DFT results

LaLuAl2O6 [R32], biaxially strained by +1% in the (0001) plane by DFT-PBE (remark: doubtful) -> mean electron mass 2.03 electron masses